First-principles data

At the RPBE//rev-vdW-DF2 level, the reaction Ru(Me-amd)2(CO)2* + H* → Ru(Me-amd)(CO)2* + HMe-amd* on Ru(0001) precovered with 10.1 H per nm² (1.59 nm² cell, HMe-amd: N,N'-dimethylacetamidine, Me-amd: N,N'-dimethylacetamidinate) (remark: the search may have missed a lower arrangement of the layer; the clean surface's value is doubtful; the barrier may be too low, as DFT didn't follow the whole path; the clean surface was searched harder than the layer; the clean surface's cell may differ in width) shows a coverage-induced shift of the transition-state energy from its clean-surface value, both relative to the gas phase of 1.16 eV.
According to rev-vdW-DF2, HCOOH* → HCOO* + H* on acac-precovered Ir(211) (1.6 acac/nm²) (1.82 nm² cell, acac: acetylacetonate) (remark: this method missed its lab check on clean surfaces' barriers; the layer has a lower arrangement that the search missed; counts from the reactant's rearranged layer; the top may be too high, as its layer is in a higher form than the reactant's; the search may have missed a lower arrangement of the layer; the clean surface's cell may differ in width) has a coverage-induced shift of the transition-state energy from its clean-surface value, both relative to the gas phase of 0.19 eV.